compound & space group & method & theoretical E$_g$ [eV] \\
\hline
C$_9$H$_{17}$CoN$_6$ & P$\bar{1}$ & HSE06 & 5.7 \\
Cs$_3$KMn$_2$Br$_9$ & P$\bar{3}$m1 & HSE06 & 0.0 \\
Ag3NbTe4 & P-43m & GW (G₀W₀@r2SCAN) & 1.8 \\
RbCaPuCl$_6$ & P$\bar{3}$1c & r2SCAN+rVV10 & 1.1 \\
Sr$_2$CaAu$_6$ & P6/mmm & r2SCAN & 0.0 \\
La2Ni3AgGa4 & P-4m2 & r2SCAN & 0.0 \\
C$_{17}$H$_{16}$N$_2$O$_5$ & Cc & HSE06 & 2.5 \\
La$_{14}$AlSn & P4/mmm & r2SCAN & 0.0 \\